monoclinic Mn₃As₂(201̄) surface (C2/m, #12), outermost layer Mn, subsurface MnAs and, on the other side, outermost layer MnAs, subsurface As by DFT (r2SCAN) -> surface energy γ̄ (mean of top and bottom surfaces) 0.88 J m-2, average isotropic surface stress (positive = tensile) 0.1 N/m
tetragonal WO₃ (P4̄2₁m, #113), Liᵢ, at the defect's most favorable μ limit by r2SCAN with HSE06 band edges (remark: The perfect crystal gains by a distortion that a defect or a carrier set off in another calculation, so it is probably unstable at 0 K, and these numbers are for the undistorted form) -> E_form (EF at midgap) -1.06 eV